Simulation summary

Calculations on RuCr₂V (F4̄3m) with r2SCAN yield a reflectance (450 nm) of 59 %, a reflectance (550 nm) of 60 %, a reflectance (633 nm) of 62 % and a reflectance (650 nm) of 62 %. With r2SCAN, we obtain for SnSc (I4₁/amd) a reflectance (450 nm) of 55 %, a reflectance (550 nm) of 52 %, a reflectance (633 nm) of 53 % and a reflectance (650 nm) of 53 %. Calculations on Ti2Ni2Sn (P42/mnm) with r2SCAN yield a reflectance (450 nm) of 55 %, a reflectance (550 nm) of 58 %, a reflectance (633 nm) of 59 % and a reflectance (650 nm) of 61 %. Calculations on Ca2Mg3Rh2 (C2/m) with r2SCAN yield a reflectance (450 nm) of 51 %, a reflectance (550 nm) of 55 %, a reflectance (633 nm) of 60 % and a reflectance (650 nm) of 61 %. Calculations on MoNb₂Ta (I4/mmm) with r2SCAN yield a reflectance (450 nm) of 56 %, a reflectance (550 nm) of 54 %, a reflectance (633 nm) of 57 % and a reflectance (650 nm) of 58 %. Calculations on Sn₄PdNi₃Ca₂ (P4̄m2) with r2SCAN yield a reflectance (450 nm) of 42 %, a reflectance (550 nm) of 53 %, a reflectance (633 nm) of 61 % and a reflectance (650 nm) of 63 %. With r2SCAN, we obtain for TiScB₄ (Immm) a reflectance (450 nm) of 48 %, a reflectance (550 nm) of 50 %, a reflectance (633 nm) of 46 % and a reflectance (650 nm) of 46 %. With r2SCAN, we obtain for Pt₃Co (Cmmm) a reflectance (450 nm) of 65 %, a reflectance (550 nm) of 70 %, a reflectance (633 nm) of 71 % and a reflectance (650 nm) of 72 %. With r2SCAN, we obtain for Ga₂ZnPd₂Y (P3̄m1) a reflectance (450 nm) of 44 %, a reflectance (550 nm) of 65 %, a reflectance (633 nm) of 69 % and a reflectance (650 nm) of 68 %. With r2SCAN, we obtain for WNbSi (Pnma) a reflectance (450 nm) of 52 %, a reflectance (550 nm) of 53 %, a reflectance (633 nm) of 54 % and a reflectance (650 nm) of 54 %. With r2SCAN, we obtain for SrCu12 (I4/mmm) a reflectance (450 nm) of 56 %, a reflectance (550 nm) of 61 %, a reflectance (633 nm) of 68 % and a reflectance (650 nm) of 69 %. With r2SCAN, we obtain for Sn₃PdRh₄La₂ (P4̄m2) a reflectance (450 nm) of 48 %, a reflectance (550 nm) of 47 %, a reflectance (633 nm) of 54 % and a reflectance (650 nm) of 55 %. With r2SCAN, we obtain for Zn₃AgPt₄La₂ (P4̄m2) a reflectance (450 nm) of 45 %, a reflectance (550 nm) of 49 %, a reflectance (633 nm) of 58 % and a reflectance (650 nm) of 58 %. With r2SCAN, we obtain for Al₄Rh₅Ti (P4/mmm) a reflectance (450 nm) of 45 %, a reflectance (550 nm) of 47 %, a reflectance (633 nm) of 50 % and a reflectance (650 nm) of 51 %. Calculations on Sc5MgZn6 (Immm) with r2SCAN yield a reflectance (450 nm) of 47 %, a reflectance (550 nm) of 49 %, a reflectance (633 nm) of 48 % and a reflectance (650 nm) of 47 %. With r2SCAN, we obtain for Ga₄CaLi (P6̄m2) a reflectance (450 nm) of 57 %, a reflectance (550 nm) of 56 %, a reflectance (633 nm) of 58 % and a reflectance (650 nm) of 57 %. With r2SCAN, we obtain for Pt₆Pd₅Mg (Immm) a reflectance (450 nm) of 67 %, a reflectance (550 nm) of 72 %, a reflectance (633 nm) of 75 % and a reflectance (650 nm) of 75 %. With r2SCAN, we obtain for In₃Mg₂Sr₂ (Cmcm) a reflectance (450 nm) of 57 %, a reflectance (550 nm) of 64 %, a reflectance (633 nm) of 59 % and a reflectance (650 nm) of 57 %. Calculations on GaPdNiMg (F4̄3m) with r2SCAN yield a reflectance (450 nm) of 47 %, a reflectance (550 nm) of 47 %, a reflectance (633 nm) of 50 % and a reflectance (650 nm) of 53 %. Calculations on ordered YGe₀.₇₅Si₀.₂₅ (Pmm2) with r2SCAN yield a reflectance (450 nm) of 45 %, a reflectance (550 nm) of 40 %, a reflectance (633 nm) of 40 % and a reflectance (650 nm) of 40 %. Calculations on Au6GaBi (P4/mmm) with r2SCAN yield a reflectance (450 nm) of 59 %, a reflectance (550 nm) of 69 %, a reflectance (633 nm) of 73 % and a reflectance (650 nm) of 73 %. With r2SCAN, we obtain for InSc₃O (Cmcm) a reflectance (450 nm) of 43 %, a reflectance (550 nm) of 46 %, a reflectance (633 nm) of 43 % and a reflectance (650 nm) of 43 %. With r2SCAN, we obtain for Al₂Cu₃Ni₃ (Pmmm) a reflectance (450 nm) of 53 %, a reflectance (550 nm) of 55 %, a reflectance (633 nm) of 61 % and a reflectance (650 nm) of 63 %. Calculations on AlGa₆Zr (Cmmm) with r2SCAN yield a reflectance (450 nm) of 71 %, a reflectance (550 nm) of 71 %, a reflectance (633 nm) of 71 % and a reflectance (650 nm) of 71 %.